Simulation summary

Compound, System, Functional, Remark, Result
additional B atom in a-Ti60Ni40, "in one cell, at the highest saddle of the easiest endless path, with nearby atoms Ni 1.90, Ni 1.92, Ti 2.19, Ti 2.31, Ti 2.40, Ti 2.41 Å away, without zero-point energy", r²SCAN, not checked against measurements; a learned potential made the glass, "E_a for permeation per atom, referenced to α-rhombohedral B 0.44 eV"
additional B atom in a-Ti42Si8N50, "mean of the supercells, without zero-point correction", r²SCAN, "not checked against measurements; a cell of the glass isn't fully settled; the settled glass's own saddles weren't calculated, which makes the barrier unsure; an unconverged hop may be higher; for H in metallic glasses such barriers are mostly above the measured ones; a learned potential made the glass", "E_a for permeation per atom, referenced to α-rhombohedral B 2.22 eV"
additional C atom in a-W4N, "in one cell, at the highest saddle of the easiest endless path, with nearby atoms W 1.94, W 1.96, W 2.22, W 2.28, W 2.30 Å away, without zero-point energy", RPBE on rescaled r²SCAN geometries, "not checked against measurements; a cell of the glass isn't fully settled; the settled glass's own saddles weren't calculated, which makes the barrier unsure; for H in metallic glasses such barriers are mostly above the measured ones; a learned potential made the glass", "solution energy plus diffusion barrier per atom, from diamond 1.70 eV"
additional Br atom in a-Ti37Al27C36, "mean of the supercells, without zero-point correction", PBEsol on rescaled r²SCAN geometries, not checked against measurements; the chain of hops may not join up in DFT; for H in metallic glasses such barriers are mostly above the measured ones; a learned potential made the glass, activation energy for permeation per atom relative to Br2 gas 2.94 eV
additional H atom in a-Ta4N, "in one cell, at the highest saddle of the easiest endless path, with nearby atoms Ta 1.79, Ta 1.92, Ta 1.98, N 2.04 Å away, without zero-point energy", PBEsol on rescaled r²SCAN geometries, not checked against measurements; for H in metallic glasses such barriers are mostly above the measured ones; a learned potential made the glass, activation energy for permeation per atom relative to H2 gas 0.00 eV; activation energy for diffusion 0.69 eV
additional N atom in a-TaC, "mean of the supercells, without zero-point correction", RPBE on rescaled r²SCAN geometries, "not checked against measurements; a cell of the glass isn't fully settled; the settled glass's own saddles weren't calculated, which makes the barrier unsure; the chain of hops may not join up in DFT; an unconverged hop may be higher; for H in metallic glasses such barriers are mostly above the measured ones; a learned potential made the glass", activation energy for permeation per atom relative to N2 gas 2.17 eV
an extra F atom in amorphous Cu50Ta50, "mean over cells, without zero-point energy", PBEsol on rescaled r²SCAN geometries, not checked against measurements; for H in metallic glasses such barriers are mostly above the measured ones; a learned potential made the glass, activation energy for permeation per atom relative to F2 gas -0.77 eV; activation energy for diffusion 1.48 eV
additional Ar atom in a-WSi2, "in one cell, at the highest saddle of the easiest endless path, with nearby atoms Si 2.39, W 2.39, Si 2.80 Å away, without zero-point energy", r²SCAN, "not checked against measurements; a cell of the glass isn't fully settled; the settled glass's own saddles weren't calculated, which makes the barrier unsure; the chain of hops may not join up in DFT; for H in metallic glasses such barriers are mostly above the measured ones; a learned potential made the glass", "E_P per atom, from Ar gas 10.41 eV"
additional He atom in a-Ta36Si14N50, "mean of the supercells, without zero-point correction", r²SCAN, "not checked against measurements; a cell of the glass isn't fully settled; the settled glass's own saddles weren't calculated, which makes the barrier unsure; for H in metallic glasses such barriers are mostly above the measured ones; a learned potential made the glass", "E_P per atom, from He gas 3.30 eV"
additional He atom in a-Ti35Al15N50, "mean of the supercells, without zero-point correction", r²SCAN, not checked against measurements; leaves out a cell with no converged saddle; for H in metallic glasses such barriers are mostly above the measured ones; a learned potential made the glass, "E_P per atom, from He gas 2.76 eV"
additional Br atom in a-TiSi, "mean of the supercells, without zero-point correction", RPBE on rescaled r²SCAN geometries, "not checked against measurements; a saddle's energy may be too low, if the glass itself settled; an unconverged hop may be higher; the chain of hops may not join up in DFT; for H in metallic glasses such barriers are mostly above the measured ones; a learned potential made the glass", activation energy for permeation per atom relative to Br2 gas 3.56 eV
additional B atom in a-Ti35Si22N43, "in one cell, at the highest saddle of the easiest endless path, with nearby atoms N 1.90, Si 1.96, Ti 2.03, Si 2.09, Ti 2.16, Ti 2.24 Å away, without zero-point energy", RPBE on rescaled r²SCAN geometries, not checked against measurements; for H in metallic glasses such barriers are mostly above the measured ones; a learned potential made the glass, "E_a for permeation per atom, referenced to α-rhombohedral B 2.14 eV"
an extra F atom in amorphous Ru37Ta37N26, "in one cell, at the highest saddle of the easiest endless path, with nearby atoms Ta 2.07, Ta 2.12, Ru 2.17 Å away, without zero-point energy", PBEsol on rescaled r²SCAN geometries, not checked against measurements; for H in metallic glasses such barriers are mostly above the measured ones; a learned potential made the glass, activation energy for permeation per atom relative to F2 gas -0.28 eV